Computed values

formula	system	functional	remark	result
Cu(cyclo[CCHCHCHCH])(P(CH3)3) adsorbed on Cu(111)	-	rev-vdW-DF2	-	shortest bond from adsorbate Cu to surface Cu 2.47 Å; shortest bond from adsorbate C to surface Cu 2.07 Å; Cu-P bond length within the adsorbate 2.21 Å; longest C-P bond length within the adsorbate 1.84 Å; Cu-C bond length within the adsorbate 1.95 Å; longest C-C bond length within the adsorbate 1.46 Å
CuCl on Al-terminated theta-phase CuAl$_2$(001) with a preadsorbed CH$_3$ density of 6.8 × 10¹⁴ cm⁻²	periodic surface cell of 1.46 square nanometres	rev-vdW-DF2	the surface itself rearranges; the layer rearranges into a higher form than its reference, and a lower one may exist; an adsorbed state may be short-lived	shortest bond from adsorbate Cu to surface Cu 2.35 Å; shortest bond from adsorbate Cu to surface Al 2.59 Å; Cu-Cl bond length within the adsorbate 2.11 Å